DFT results

DFT-r2SCAN predicts that SrScPd$_2$Al (space group I$\bar{4}$m2) has a volume per atom of 21.8 Å3/atom.